Crystal & Symmetry & System & Functional & Result \\
\hline
La6RuRhIn2 & R-3 & Mössbauer hyperfine parameters of 99Ru & r²SCAN & isomeric shift of ruthenium referred to Ru metal 0.38 mm/s; nuclear quadrupole coupling constant of ruthenium 0.07 mm/s; EFG Vzz (Ru) 0.92 ×10²¹ V/m²; ruthenium electric field gradient (EFG) asymmetry parameter 0.00 \\
Y2RuRhZn & Imm2 & 99Ru Mössbauer spectrum & r²SCAN & isomeric shift of ruthenium referred to Ru metal 0.02 mm/s; nuclear quadrupole coupling constant of ruthenium -0.92 mm/s; EFG Vzz (Ru) -11.8 ×10²¹ V/m²; ruthenium electric field gradient (EFG) asymmetry parameter 0.53 \\
Li2CaRuF8 & Cmmm & Mössbauer hyperfine parameters of 99Ru & r²SCAN & isomeric shift of ruthenium referred to Ru metal -0.34 mm/s; nuclear quadrupole coupling constant of ruthenium 1.06 mm/s; EFG Vzz (Ru) 13.7 ×10²¹ V/m²; ruthenium electric field gradient (EFG) asymmetry parameter 0.15 \\
HfRuB4 & Cmmm & Mössbauer hyperfine parameters of 99Ru & r²SCAN & isomeric shift of ruthenium referred to Ru metal -0.27 mm/s; nuclear quadrupole coupling constant of ruthenium 0.07 mm/s; EFG Vzz (Ru) 0.88 ×10²¹ V/m²; ruthenium electric field gradient (EFG) asymmetry parameter 0.61 \\
RbRuF5 & C2/c & Mössbauer hyperfine parameters of 99Ru & r²SCAN & isomeric shift of ruthenium referred to Ru metal -0.38 mm/s; nuclear quadrupole coupling constant of ruthenium -1.50 mm/s; EFG Vzz (Ru) -19.3 ×10²¹ V/m²; ruthenium electric field gradient (EFG) asymmetry parameter 0.56 \\
YMnRu & Imma & Mössbauer hyperfine parameters of 99Ru & r²SCAN & isomeric shift of ruthenium referred to Ru metal 0.05 mm/s; nuclear quadrupole coupling constant of ruthenium -0.37 mm/s; EFG Vzz (Ru) -4.76 ×10²¹ V/m²; ruthenium electric field gradient (EFG) asymmetry parameter 0.39 \\
SrPtRuO6 & P312 & Mössbauer hyperfine parameters of 99Ru & r²SCAN & isomeric shift of ruthenium referred to Ru metal 0.17 mm/s; nuclear quadrupole coupling constant of ruthenium 0.16 mm/s; EFG Vzz (Ru) 2.03 ×10²¹ V/m²; ruthenium electric field gradient (EFG) asymmetry parameter 0.00 \\
perovskite PbRuO3 & Pnma & Mössbauer hyperfine parameters of 99Ru & r²SCAN & isomeric shift of ruthenium referred to Ru metal -0.39 mm/s \\
RuSbPo & P21/c & Mössbauer hyperfine parameters of 99Ru & r²SCAN & isomeric shift of ruthenium referred to Ru metal -0.58 mm/s; nuclear quadrupole coupling constant of ruthenium -0.48 mm/s; EFG Vzz (Ru) -6.15 ×10²¹ V/m²; ruthenium electric field gradient (EFG) asymmetry parameter 0.37 \\
Na2MnRuO6 & P21/c & Mössbauer hyperfine parameters of 99Ru & r²SCAN & isomeric shift of ruthenium referred to Ru metal 0.24 mm/s; nuclear quadrupole coupling constant of ruthenium 0.08 mm/s; EFG Vzz (Ru) 1.07 ×10²¹ V/m²; ruthenium electric field gradient (EFG) asymmetry parameter 0.29 \\
Mn2RuAl & F-43m & Mössbauer hyperfine parameters of 99Ru & r²SCAN & isomeric shift of ruthenium referred to Ru metal -0.22 mm/s; nuclear quadrupole coupling constant of ruthenium 0.10 mm/s; EFG Vzz (Ru) 1.29 ×10²¹ V/m²; ruthenium electric field gradient (EFG) asymmetry parameter 0.00 \\
RuBrCl6 & C2/c & Mössbauer hyperfine parameters of 99Ru & r2SCAN+rVV10 & isomeric shift of ruthenium referred to Ru metal -0.22 mm/s; nuclear quadrupole coupling constant of ruthenium 0.80 mm/s; EFG Vzz (Ru) 10.3 ×10²¹ V/m²; ruthenium electric field gradient (EFG) asymmetry parameter 0.28 \\
Ti2RuIr & Fm-3m & Mössbauer hyperfine parameters of 99Ru & r²SCAN & isomeric shift of ruthenium referred to Ru metal -0.10 mm/s; nuclear quadrupole coupling constant of ruthenium 0.00 mm/s \\
CaSc2Ru & P4/mmm & Mössbauer hyperfine parameters of 99Ru & r²SCAN & isomeric shift of ruthenium referred to Ru metal 0.03 mm/s; nuclear quadrupole coupling constant of ruthenium 0.41 mm/s; EFG Vzz (Ru) 5.28 ×10²¹ V/m²; ruthenium electric field gradient (EFG) asymmetry parameter 0.00 \\
Mn3RuRh12 & P4/mmm & 99Ru Mössbauer spectrum & r²SCAN & isomeric shift of ruthenium referred to Ru metal -0.07 mm/s; nuclear quadrupole coupling constant of ruthenium 0.02 mm/s \\
NbCo4Ru & F-43m & 99Ru Mössbauer spectrum & r²SCAN & isomeric shift of ruthenium referred to Ru metal -0.18 mm/s; nuclear quadrupole coupling constant of ruthenium 0.00 mm/s \\
La4RuIr & C2/c & Mössbauer hyperfine parameters of 99Ru & r²SCAN & isomeric shift of ruthenium referred to Ru metal 0.23 mm/s; nuclear quadrupole coupling constant of ruthenium 0.40 mm/s; EFG Vzz (Ru) 5.16 ×10²¹ V/m²; ruthenium electric field gradient (EFG) asymmetry parameter 0.01 \\
Y2RuPt3Al4 & P-4m2 & Mössbauer hyperfine parameters of 99Ru & r²SCAN & isomeric shift of ruthenium referred to Ru metal -0.32 mm/s; nuclear quadrupole coupling constant of ruthenium 0.61 mm/s; EFG Vzz (Ru) 7.83 ×10²¹ V/m²; ruthenium electric field gradient (EFG) asymmetry parameter 0.00 \\
CaRu4Sn6 & I-42m & Mössbauer hyperfine parameters of 99Ru & r²SCAN & isomeric shift of ruthenium referred to Ru metal -0.50 mm/s; nuclear quadrupole coupling constant of ruthenium 0.45 mm/s; EFG Vzz (Ru) 5.77 ×10²¹ V/m²; ruthenium electric field gradient (EFG) asymmetry parameter 0.38 \\
CaRu2GeAs & I4mm & Mössbauer hyperfine parameters of 99Ru & r²SCAN & isomeric shift of ruthenium referred to Ru metal -0.54 mm/s; nuclear quadrupole coupling constant of ruthenium 0.29 mm/s; EFG Vzz (Ru) 3.72 ×10²¹ V/m²; ruthenium electric field gradient (EFG) asymmetry parameter 0.22 \\
Zr3Ru & Immm & Mössbauer hyperfine parameters of 99Ru & r²SCAN & isomeric shift of ruthenium referred to Ru metal 0.02 mm/s; nuclear quadrupole coupling constant of ruthenium -0.37 mm/s; EFG Vzz (Ru) -4.75 ×10²¹ V/m²; ruthenium electric field gradient (EFG) asymmetry parameter 0.43 \\
Zr3Ni2RuGa3 & P-62m & Mössbauer hyperfine parameters of 99Ru & r²SCAN & isomeric shift of ruthenium referred to Ru metal -0.36 mm/s; nuclear quadrupole coupling constant of ruthenium 1.44 mm/s; EFG Vzz (Ru) 18.6 ×10²¹ V/m²; ruthenium electric field gradient (EFG) asymmetry parameter 0.00 \\
C8H7ClO2Ru & P21/c & Mössbauer hyperfine parameters of 99Ru & r2SCAN+rVV10 & isomeric shift of ruthenium referred to Ru metal -0.26 mm/s; nuclear quadrupole coupling constant of ruthenium 0.82 mm/s; EFG Vzz (Ru) 10.6 ×10²¹ V/m²; ruthenium electric field gradient (EFG) asymmetry parameter 0.74 \\
RbCoRuCl6 & C2 & 99Ru Mössbauer spectrum & r2SCAN+rVV10 & isomeric shift of ruthenium referred to Ru metal -0.65 mm/s; nuclear quadrupole coupling constant of ruthenium -1.49 mm/s; EFG Vzz (Ru) -19.3 ×10²¹ V/m²; ruthenium electric field gradient (EFG) asymmetry parameter 0.32 \\